Simulation summary

## clean Ni(111) single-crystal surface, ordered monolayer of the amine C18H39N (R-NH2 → RNH2*, R = octadecyl), 4.81 molecules per square nanometre, with 1 in the computational cell
r2SCAN+rVV10 on rev-vdW-DF2 geometries results
remark: not checked against measurements; uncertain by about 0.2 μB
FM slab spin moment difference, coated minus uncoated: -0.3 μB per molecule

## bare Co(0001), ordered monolayer of the carboxylic acid C19H38O2 (R-COOH → RCOO* + ½ H2, R = octadecyl), 3.81 molecules per nm², 1 per cell
optB88-vdW on rev-vdW-DF2 geometries results
remark: not checked against measurements; uncertain by about 0.2 μB
FM slab spin moment difference, coated minus uncoated: -0.1 μB per molecule